Formula & Symmetry & Case & Functional & Remark & Substitution energy [eV] \\
\hline
SrZrGeO5 & C2/c & Sn substituting for Zr, 1 in 4 & LDA & doubtful: it includes the strain energy of another functional's geometry & 5.24 \\
HfSnS3Se & P-1 & As substituting for S (site 1 of 3), 1 in 12 & MACE-MPA-0+D3(BJ) (machine-learned potential) & - & 1.61 \\
MgGaAlO4 & Cm & Zn substituting for Al (6-fold site), 1 in 8 & r2SCAN & - & 6.09 \\
ZrTiSn$_2$Se$_8$ & P3m1 & Pb substituting for Sn ($\mathrm{Pb_{Sn}}$) (site 2 of 2), 1 in every 6 substituted & optB86b-vdW & doubtful: it includes the strain energy of another functional's geometry & 1.12 \\
Sr$_4$Ga$_3$Ge & Pmm2 & Ca substituting for Sr ($\mathrm{Ca_{Sr}}$) (next to 5 Ga and 2 Ge), 1 in every 16 substituted & PBEsol & - & -0.05 \\
TiCuSn4 & P4/mcc & Nb substituting for Ti, 1 in 4 & HSE06 & doubtful: it includes the strain energy of another functional's geometry & 0.02 \\
SrCuGe & P4/nmm & Ni substituting for Cu ($\mathrm{Ni_{Cu}}$), 1 in every 8 substituted & r2SCAN & - & -0.06 \\
Sr$_2$Cu$_3$Ga$_4$Ge & P-4m2 & In substituting for Ge ($\mathrm{In_{Ge}}$), 1 in every 4 substituted & MACE-MPA-0 (machine-learned potential) & - & 0.21 \\
4H-SiC & - & Pb substituting for Si ($\mathrm{Pb_{Si}}$) (site 1 of 2), 1 in every 36 substituted & r2SCAN & doubtful & 5.04 \\
La2Sc & R32 & Ca substituting for La (next to 6 La and 6 Sc), 1 in 16 & r2SCAN & - & 0.40 \\
Sc$_2$GaAl$_2$N$_5$ & R-3m & In substituting for Ga ($\mathrm{In_{Ga}}$), 1 in every 4 substituted & PET-OMAD-S (machine-learned potential) & - & 1.47 \\
β-Ga2Se3 & Cc & I substituting for Se (site 2 of 3), 1 in 30 & PET-MAD-S 1.6 (machine-learned potential) & - & 0.73 \\
γ-Nb$_4$N$_3$ & - & Cd substituting for Nb ($\mathrm{Cd_{Nb}}$) (5-fold site), 1 in every 20 substituted & r2SCAN+rVV10 & - & 3.17 \\
Cr$_2$Se$_2$ClI & Pmm2 & Br substituting for I ($\mathrm{Br_{I}}$), 1 in every 4 substituted & r2SCAN+rVV10 & - & -0.54 \\
Li$_2$NbVSe$_4$ & P-6m2 & Na substituting for Li ($\mathrm{Na_{Li}}$), 1 in every 8 substituted & MACE-MPA-0 (machine-learned potential) & - & 0.33 \\
ordered Mg$_{1.5}$Zn$_{0.5}$Au & P4/mmm & Hg substituting for Au ($\mathrm{Hg_{Au}}$), 1 in every 16 substituted & PET-OMAD-S (machine-learned potential) & - & 0.66 \\
Hf$_5$NbN$_6$ & P-6m2 & O substituting for N ($\mathrm{O_{N}}$) (site 3 of 3), 1 in every 24 substituted & MACE-MPA-0 (machine-learned potential) & - & -0.99 \\
AgF$_3$ & Im-3 & Cl substituting for F ($\mathrm{Cl_{F}}$), 1 in every 24 substituted & PBEsol & - & 1.13 \\
SrTa4O11 & P6322 & Bi substituting for Ta (site 1 of 2), 1 in 8 & r2SCAN-L & doubtful: it includes the strain energy of another functional's geometry & 7.90 \\
TaS$_2$ & R-3m & Sb substituting for Ta ($\mathrm{Sb_{Ta}}$), 1 in every 8 substituted & rVV10 & - & 3.28 \\
YFeAl4 & Pmma & Ti substituting for Y, 1 in 4 & PBEsol & - & 1.41 \\
β-GaSe & P63/mmc & Ni substituting for Ga, 1 in 16 & r2SCAN+D3(BJ) & doubtful: the run may have ended in a false, metastable or unconverged electronic or spin state & 1.88 \\
chalcopyrite CuGaTe$_2$ & - & Pt substituting for Ga ($\mathrm{Pt_{Ga}}$), 1 in every 8 substituted & r2SCAN & doubtful & 1.22 \\
Pd$_7$Ge & Fm-3m & Ga substituting for Ge ($\mathrm{Ga_{Ge}}$), 1 in every 4 substituted & PBEsol & - & -0.31 \\
Ti$_2$ZnN MAX phase & - & Nb substituting for Ti ($\mathrm{Nb_{Ti}}$), 1 in every 16 substituted & optPBE-vdW & - & 0.86 \\
Ni3ZnC & Pm-3m & Ge substituting for C, 1 in 8 & r2SCAN+rVV10 & doubtful: it includes the strain energy of another functional's geometry & 1.37 \\
Sr$_2$V$_2$O$_7$ & C2/m & Ti substituting for vanadium ($\mathrm{Ti_{V}}$), 1 in every 6 substituted & r2SCAN & - & 1.30 \\
Nb3S & C2 & Se substituting for S, 1 in 8 & HSE06 & - & 0.87 \\
Cu$_2$HgSiSTe$_3$ & Cm & Ga substituting for Hg ($\mathrm{Ga_{Hg}}$), 1 in every 4 substituted & BEEF-vdW & - & -0.21 \\
ZnSnSb$_2$ & I-42d & Re substituting for Zn ($\mathrm{Re_{Zn}}$), 1 in every 8 substituted & SevenNet-l3i5 (machine-learned potential) & - & 2.61 \\
chalcopyrite ZnGeP2 & I-42d & Cu substituting for Zn, 1 in 10 & MACE-MPA-0 (machine-learned potential) & - & 0.38 \\
cubic BaSi$_2$ & - & Pb substituting for Si ($\mathrm{Pb_{Si}}$), 1 in every 32 substituted & r2SCAN+rVV10 & - & 0.46 \\